formula	method	remark	stable defect charge q (EF = midgap) [e]	most positive thermodynamically stable charge [e]	lower limit of the stable charge-state range [e]
interstitial N inside the layer in free-standing monolayer 2H-WS2	HSE06 hybrid DFT	a charge is only barely stable	0.00	1	-1
Mg substitutional at the Mo site of freestanding single-layer 2H-MoTe₂	HSE06 hybrid DFT	a charge is only barely stable	-1	0.00	-2
single Na atom adsorbed on a suspended 2H-MoS₂ monolayer	dielectric-dependent range-separated hybrid r²SCAN	-	1	1	0.00
an adatom of O on free-standing monolayer WSe2 (2H) under 2% biaxial compression	dielectric-dependent range-separated hybrid r²SCAN	-	0.00	0.00	-1
free-standing hexagonal BN monolayer with one B atom replaced by Zn	dielectric-dependent range-separated hybrid r²SCAN	-	-1	1	-1